{"formula": "Fe2Pt3Ni3", "sg": "Pmmm", "xc": "EAM (force field)", "lowest optical phonon at the zone centre (negative if imaginary) [cm⁻¹]": 90.64}
{"formula": "In2Ga4P5As", "sg": "Cm", "xc": "PBEsol", "hole mass (harmonic mean over directions) [m_e]": 0.195}
{"formula": "WTiS3Te", "sg": "P3m1", "xc": "MS2", "density of states within about 0.2 eV of the Fermi level [states/eV per atom]": 0.430}
{"formula": "α-Ti", "xc": "PBEsol", "longitudinal speed of sound in a polycrystal [km/s]": 6.123, "transverse speed of sound in a polycrystal [km/s]": 3.072, "elastic Debye temperature [K]": 401.8, "experiment": "longitudinal speed of sound = 6070 m/s, or 6.07 km/s (298 K), transverse speed of sound = 3125 m/s, or 3.125 km/s (298 K), Debye temperature = 425 K (hcp, calorimetric, low-temperature limit, critically evaluated)"}